Sn5GeSi6P12, 2D form; GGA-PBEsol; energy of mixing from GeSiP2 and SnSiP2 as such sheets: 2.504 meV/atom